First-principles data

La3In2Ga [P-3m1], +0.75% uniaxial deformation along [11-20]
functional: r²SCAN+D3(BJ)
mean density of states in a window of roughly ±0.2 eV centred on E_F: 0.484 states/eV per atom
E_strained − E_unstrained: 0.301 meV atom⁻¹
σ_uniaxial (tensile > 0): 0.454 GPa

Ca6Mg2Cu3Ag [I4mm]
functional: PET-OMat-S (machine-learned potential)
isotropic aggregate V_S: 2.180 km/s
elastic-constant Debye temperature T_D: 244.7 K

Sr2HgP2 [I4/mmm]
functional: r2SCAN meta-GGA
remark: without LO-TO splitting
highest optical phonon frequency at Γ: 349 1/cm

Sn2GeSi [Pmm2], +1.5% biaxial (001) strain at constant perpendicular cell length
functional: DFT (PBEsol)
mean density of states in a window of roughly ±0.2 eV centred on E_F: 0.077 states/eV per atom
E_strained − E_unstrained: 4.768 meV atom⁻¹
mean in-plane stress σ_∥ (positive = tensile): 1.766 GPa

PdNb2Te6 [C2/m]
functional: optB88-vdW
computed energy gap: 0.00 eV

ZrAuAl2 [P4/mmm]
functional: LAK
computed energy gap: 0.00 eV

CsAuMgTe2 [Cmme], -1.5% equibiaxial strain in (010)
functional: HSE06 hybrid DFT
remark: without LO-TO splitting
highest optical phonon frequency at Γ: 285 1/cm

V4CuGa [Cmmm]
functional: DFT (PBEsol)
mean atomic volume: 13.1 Å³/atom

MgZn2SSe2 [P3m1]
functional: PBE0
computed direct band gap: 2.165 eV

AgPt2Zn [I-4m2], in the RhPt2Zn lattice
functional: DFT (PBEsol)
ρλ perpendicular to the c-axis: 11.99 10⁻¹⁶ Ω m²
ρ_0λ along c: 8.096 10⁻¹⁶ Ω m²

MgSc2Al [Fm-3m], in the MgY2Al lattice
functional: HSE06 hybrid DFT
mean density of states in a window of roughly ±0.2 eV centred on E_F: 0.619 states/eV per atom
average Fermi velocity: 3.902 10⁵ m/s

WP2 (tungsten diphosphide) [Immm]
functional: DFT (PBEsol)
mean density of states in a window of roughly ±0.2 eV centred on E_F: 0.437 states/eV per atom
polarization-averaged intraband plasma energy: 3.889 eV
ρ_0λ averaged over transport directions: 15.90 10⁻¹⁶ Ω m²

GaAl5P5As [Cm], external pressure of 3 GPa
functional: HSE06 hybrid DFT
computed direct band gap: 2.506 eV

BaIn2 [P63/mmc]
functional: DFT (PBEsol)
heat of formation: -0.52 eV atom⁻¹

InGa2BP4 [Pm]
functional: GFN1-xTB (tight binding)
softest optical mode frequency at q = 0 (negative if unstable): 39.49 1/cm

MgHgCdS3 [Imm2]
functional: DFT-LDA
reciprocal of the direction-averaged inverse hole effective mass: 0.302 m₀